Calculated properties

DFT-HSE06 gives the hydrogen-silver pair (H(i)–Ag(Si)) in diamond cubic silicon (Fd-3m) (lowest-energy structure taken separately for each charge) a relaxation volume for q = -1, EF at the VBM of 9.4 Å³, a V_rel (q = -1, EF = CBM) of 12.2 Å³, a biaxial strain coefficient of the defect formation energy ((001) plane, tensile positive), lowest value over all orientations, charge state -1, Fermi energy at the valence-band edge of -79 meV/%, a biaxial strain coefficient of the defect formation energy ((001) plane, tensile positive), highest value over all orientations, charge state -1, Fermi energy at the valence-band edge of -64 meV/%, a rate of change of the formation energy with uniaxial-stress tensile strain along [110], q = -1, Fermi energy at the valence band edge, lowest value over orientations of -83 meV/% and a strain coefficient of the formation energy (tension positive) for uniaxial loading along [110] with free lateral relaxation, most positive over orientations, charge -1, Fermi level at EV of 23 meV/%.